Computed values

compound; symmetry; case; measured; theory; calculated bandgap energy [eV]
NbTaP₄; P1; -; -; r²SCAN; 0.0
Al₅Ni₂Zr; I4/mmm; -; -; PBEsol; 0.0
Y4ScSb5; -; (100) film, about 14 Å thick ({310} on the underlying cubic axes), with Lu for the outermost Y; -; r²SCAN; 0.0
NiPd₃(1 0 0) surface; I4/mmm; 5.7 Å slab; -; PBEsol; 0.0
CoNbGe(0 0 1) surface; Pnma; 3.5 Å slab; -; r²SCAN; 0.0
SnAg₂Ba₂(0 1 0) surface; C2/c; 6.3 Å slab; -; r²SCAN+D3(BJ); 0.0
KBiTe2; R-3m; (11-20) surface, 6.8 Å film; -; HSE06; 1.1
Zn₃Be₂SSe₄(0 1 0) surface; Cm; 7.6 Å slab; -; PBEsol; 2.6
Zr2MoGe2; P4/mbm; -; -; HISS+SOC; 0.0
HgAg₂GeS₃Te; Cm; -; -; HSE06; 0.8
PtIr₃(1 1 0) surface; P4/mmm; 9.6 Å slab; -; HSE06; 0.0
ZnRh₄Zr₂Sc(112̄0) surface; R3̄m; 6.7 Å slab; -; PBEsol; 0.0
Al₂GaV₅; -; (100)-oriented film, film thickness ca. 9 Å, Miller indices {110} in the underlying tetragonal lattice, In substitution at the outermost Al positions; -; r²SCAN; 0.0
Y₂TeSe(112̄0) surface; P6₃/mmc; 4.1 Å slab; -; HSE06; 0.0
IrSbP(0 0 1) surface; P2₁/c; 8.6 Å slab; -; r²SCAN; 0.0
Y4PtCu3; Pmm2; -; -; HISS+SOC; 0.0
Pd₄PtTa₂; C2/m; -; -; PBEsol; 0.0
zircon-type VYO₄; -; -; band gap = 3.7 eV (phosphor host, Eu activated); PBE0; 5.2
CrW₂V₅(1 0 0) surface; I4/mmm; 4.2 Å slab; -; HSE06; 0.0
NiCa₆As₂(101̄0) surface; P6̄2m; 13.6 Å slab; -; r²SCAN; 0.0
GaTi₆C(112̄0) surface; R3̄; 7.7 Å slab; -; HSE06; 0.0
SnInS2Br; P21/m; -; -; HSE06; 2.0
Pb₄Ag₃LiTe₄F₄; I4̄2m; -; -; vdW-DF-cx; 0.9
HfZrBi; Pnma; -; -; HISS+SOC; 0.0